Simulation summary

At the r2SCAN level, ZrFeCo2 [C2/m, #12] shows a density of states N(E) averaged over approximately EF ± 0.4 eV of 0.863 states/eV per atom, a spin polarization near the Fermi level of -38.86 % and a maximum atom-resolved spin moment of 2.785 μB. At the r2SCAN level, a (110) thin film of HoPO4 (about 10 Å thick, with sulfur in place of the outermost oxygen) shows a maximum atom-resolved spin moment of 3.944 μB. According to r2SCAN, TiIrO4 [Pmn21] has a unit cell dimension a of 3.066 Å, a unit-cell edge length b of 9.126 Å and a unit-cell edge length c of 4.531 Å. At the PBEsol level, TiNi4Cu3 [I4/mmm] shows an E_f of -0.2 eV/atom. At the r2SCAN level, a TiWNi2Si2(010) slab [P2_1/m, #11] (thickness t = 9.0 Å) shows a mean nearest-neighbor separation of 2.345 Å, a film thickness (nucleus to nucleus) of 7.645 Å and a separation of the closest pair of atoms of 2.221 Å. At the mBEEF level, Pt4CuGa [C2/m, #12] (remark: doubtful: it includes the strain energy of another functional's geometry) shows an E_f of -0.4 eV/atom. According to HSE06, In2Ga4AlSb7 [Imm2, #44] has a calculated max. energy gap near EF of 0.631 eV and a calculated HOMO-LUMO energy gap ΔEHL of 0.631 eV. According to r2SCAN, a neutral Pt-on-Al antisite defect in MgPt6Al [P4/mmm, #123] (periodic cell with 32 atoms) has a density of states N(E) averaged over approximately EF ± 0.4 eV of 0.771 states/eV per atom.